Calculated properties

An aluminum atom occupying a zirconium lattice site complexed with a titanium atom occupying a hafnium lattice site (Al_Zr–Ti_Hf) in ordered Hf₀.₅Zr₀.₅O₂ (space group #7) (polar orthorhombic phase, Hf and Zr in alternate (001) planes, charge 0, spin 1/2, about C1 symmetry, nucleus: Zr with 7 O at 2.03 to 2.30 Å, 3.69 Å from the atom with the most spin) was studied in HSE06 (remark: a lower, rearranged state exists), where its local spin population from Voronoi analysis equals -0.001 electrons and its Nd↑ − Nd↓ in the atom's PAW sphere equals -0.001 electrons.
Within r²SCAN on HSE06 geometries, an aluminum atom occupying a silicon lattice site complexed with a carbon-on-silicon antisite defect (Al_Si–C_Si) in 3C-carborundum (space group #216) (3C polytype, charge 0, spin 1/2, about Cs symmetry, nucleus: C with 4 C at 1.59 to 1.69 Å, part of the defect, 1.59 Å from the atom with the most spin) is found to have a local spin population from Voronoi analysis of -0.004 electrons.